Calculated properties

gas-phase dissociative ionization e⁻ + Al(vinyl)Cl → Al(vinyl)⁺ + Cl + 2 e⁻ by r2SCAN-D4//ωB97X-D3(BJ) (remark: not checked against measurements) → thermochemical threshold energy at 0 K 11.50 eV
gas-phase CH$_3$CHNHCH(CH$_3$)$_2$⁺ production via e⁻ + HNiPr$_2$ → CH$_3$CHNHCH(CH$_3$)$_2$⁺ + CH$_3$ + 2e⁻, parent molecule: diisopropylamine by ωB97M-V//ωB97X-D3(BJ) → thermochemical threshold energy at 0 K 8.50 eV
gas-phase dissociative ionization e⁻ + BMe(NH2) → B(NH2) + CH3⁺ + 2 e⁻ by ωB97M-V//ωB97X-D3(BJ) (remark: not checked against measurements) → thermochemical threshold energy at 0 K 12.58 eV
the gas-phase dissociative ionization e⁻ + YCl2(NCO) → YCl2⁺ + NCO + 2 e⁻ by PBE0-D3(BJ)//ωB97X-D3(BJ) (remark: not checked against measurements) → thermochemical threshold energy at 0 K 11.81 eV